DFT results

Calculations on ordered In0.8Ga0.2P0.6Sb0.4 (space group R3m) (-4.5% biaxial strain in the (11-20) plane, other dimensions held) with PBEsol yield an average nearest-neighbor distance ⟨d_NN⟩ of 2.494 angstrom, a shortest In–neighbor distance in the first coordination shell of 2.457 angstrom and a distance from In to its farthest first-shell neighbor of 2.706 angstrom.

With r2SCAN, we obtain for a sheet of TaSn3Se8 (+1% biaxial strain in its plane) an average nearest-neighbor distance ⟨d_NN⟩ of 2.656 angstrom, a distance between the outermost atomic planes of 3.117 angstrom, a shortest Sn–neighbor distance in the first coordination shell of 2.709 angstrom and a distance from Sn to its farthest first-shell neighbor of 2.763 angstrom.

Calculations on VMo2Si6 (space group Fmmm) (+3% biaxial strain in the (100) plane, other dimensions held) with PBE yield an average nearest-neighbor distance ⟨d_NN⟩ of 2.622 angstrom, a shortest V–neighbor distance in the first coordination shell of 2.624 angstrom and a distance from V to its farthest first-shell neighbor of 2.714 angstrom.

With r2SCAN, we obtain for TaNb2WO8 (space group P-1) (-3% uniaxial strain along [010], other dimensions held) an average nearest-neighbor distance ⟨d_NN⟩ of 1.980 angstrom, a shortest O–neighbor distance in the first coordination shell of 1.947 angstrom and a distance from O to its farthest first-shell neighbor of 2.084 angstrom.

With PBE, we obtain for Zn2As3I (space group C2/c) (+1.5% uniaxial strain along [010], other dimensions held) an average nearest-neighbor distance ⟨d_NN⟩ of 2.543 angstrom, a shortest As–neighbor distance in the first coordination shell of 2.461 angstrom and a distance from As to its farthest first-shell neighbor of 2.563 angstrom.

Calculations on Ba3ZrTi2O9 (space group P4mm) (+2% biaxial strain in the (001) plane, other dimensions held) with PBEsol yield an average nearest-neighbor distance ⟨d_NN⟩ of 2.168 angstrom, a shortest O–neighbor distance in the first coordination shell of 1.866 angstrom and a distance from O to its farthest first-shell neighbor of 2.071 angstrom.

With PBE, we obtain for RhCuAl2 (space group Fm-3m) (+3.38% shear strain between [001] and [110]) an average nearest-neighbor distance ⟨d_NN⟩ of 2.554 angstrom, a shortest Al–neighbor distance in the first coordination shell of 2.552 angstrom and a distance from Al to its farthest first-shell neighbor of 2.646 angstrom.

Calculations on ordered ZrSSe0.5Te0.5 (space group Pm) (on the lattice of Mo2S2SeTe) with PBE+D3(BJ) yield an average nearest-neighbor distance ⟨d_NN⟩ of 2.563 angstrom and a ⟨d_NN⟩ (Zr site, 6-fold coordination) of 2.638 angstrom.

Calculations on SiGe7 (space group Amm2) (+3.6% shear strain between [100] and [010]) with PBE yield an average nearest-neighbor distance ⟨d_NN⟩ of 2.459 angstrom, a shortest Ge–neighbor distance in the first coordination shell of 2.441 angstrom and a distance from Ge to its farthest first-shell neighbor of 2.498 angstrom.

Calculations on CuNiSe2 (space group P3m1) (+2% biaxial strain in the (0001) plane, other dimensions held) with r2SCAN yield an average nearest-neighbor distance ⟨d_NN⟩ of 2.354 angstrom, a shortest Ni–neighbor distance in the first coordination shell of 2.321 angstrom and a distance from Ni to its farthest first-shell neighbor of 2.673 angstrom.

With PBEsol, we obtain for ScGaN2 (space group R-3m) (on the lattice of ScAlN2) an average nearest-neighbor distance ⟨d_NN⟩ of 2.122 angstrom and a ⟨d_NN⟩ (Ga site, 6-fold coordination) of 2.108 angstrom.

With PBE, we obtain for KScCd2F8 (space group Cm) (+1.5% uniaxial strain along [010], other dimensions held) an average nearest-neighbor distance ⟨d_NN⟩ of 2.108 angstrom, a shortest Sc–neighbor distance in the first coordination shell of 1.926 angstrom and a distance from Sc to its farthest first-shell neighbor of 2.108 angstrom.

With PBE, we obtain for TiMoRu2 (space group P4/mmm) (+3% uniaxial strain along [001], other dimensions held) an average nearest-neighbor distance ⟨d_NN⟩ of 2.677 angstrom, a shortest Mo–neighbor distance in the first coordination shell of 2.781 angstrom and a distance from Mo to its farthest first-shell neighbor of 3.392 angstrom.

Calculations on InS (space group P-6m2) (+3% biaxial strain in the (0001) plane, other dimensions held) with PBE+D3(BJ) yield an average nearest-neighbor distance ⟨d_NN⟩ of 2.560 angstrom, a shortest In–neighbor distance in the first coordination shell of 2.560 angstrom and a distance from In to its farthest first-shell neighbor of 2.805 angstrom.

With PBEsol, we obtain for Cu3Ag3Sn2 (space group Pmm2) (+2% biaxial strain in the (001) plane, other dimensions held) an average nearest-neighbor distance ⟨d_NN⟩ of 2.765 angstrom, a shortest Ag–neighbor distance in the first coordination shell of 2.784 angstrom and a distance from Ag to its farthest first-shell neighbor of 3.048 angstrom.

With PBE, we obtain for VAl3O6 (space group R3) (-3% biaxial strain in the (0001) plane, other dimensions held) an average nearest-neighbor distance ⟨d_NN⟩ of 1.850 angstrom, a shortest Al–neighbor distance in the first coordination shell of 1.826 angstrom and a distance from Al to its farthest first-shell neighbor of 1.978 angstrom.

With PBE, we obtain for TiWRuAg (space group P4mm) (on the lattice of TiWRuCu) an average nearest-neighbor distance ⟨d_NN⟩ of 2.611 angstrom and a ⟨d_NN⟩ (Ag site, 14-fold coordination) of 2.863 angstrom.

Calculations on cubic LaAlO3 (+2% biaxial strain in the (001) plane, other dimensions held) with PBE yield an average nearest-neighbor distance ⟨d_NN⟩ of 2.085 angstrom, a shortest O–neighbor distance in the first coordination shell of 1.906 angstrom and a distance from O to its farthest first-shell neighbor of 1.944 angstrom.

Calculations on a sheet of ordered W0.5Mo0.5Se2 with r2SCAN yield an average nearest-neighbor distance ⟨d_NN⟩ of 2.543 angstrom, a distance between the outermost atomic planes of 3.732 angstrom, a unit-cell edge length a of 3.302 angstrom, a unit-cell parameter b of 5.938 angstrom and a ⟨d_NN⟩ (Se site, 3-fold coordination) of 2.571 angstrom.

With PBE, we obtain for ScInGa2O6 (space group P-3m1) (+3% shear strain between [0001] and [1-100]) an average nearest-neighbor distance ⟨d_NN⟩ of 2.002 angstrom, a shortest O–neighbor distance in the first coordination shell of 1.933 angstrom and a distance from O to its farthest first-shell neighbor of 2.236 angstrom.

Calculations on a sheet of ordered In0.5Ga0.5S (+3% biaxial strain in its plane) with PBEsol yield an average nearest-neighbor distance ⟨d_NN⟩ of 2.456 angstrom, a distance between the outermost atomic planes of 4.806 angstrom, a shortest S–neighbor distance in the first coordination shell of 2.407 angstrom and a distance from S to its farthest first-shell neighbor of 2.505 angstrom.

With PBEsol, we obtain for L11 NiCu (+3% uniaxial strain along [0001], other dimensions held) an average nearest-neighbor distance ⟨d_NN⟩ of 2.473 angstrom, a shortest Ni–neighbor distance in the first coordination shell of 2.473 angstrom and a distance from Ni to its farthest first-shell neighbor of 2.535 angstrom.

Calculations on Ti2PtNiSi2 (space group P21/m) (+1.12% shear strain between [100] and [010]) with PBEsol yield an average nearest-neighbor distance ⟨d_NN⟩ of 2.397 angstrom, a shortest Pt–neighbor distance in the first coordination shell of 2.421 angstrom and a distance from Pt to its farthest first-shell neighbor of 2.943 angstrom.

With LDA, we obtain for LaPtBi (space group F-43m) (on the lattice of LuPtBi) an average nearest-neighbor distance ⟨d_NN⟩ of 2.821 angstrom and a ⟨d_NN⟩ (La site, 4-fold coordination) of 2.821 angstrom.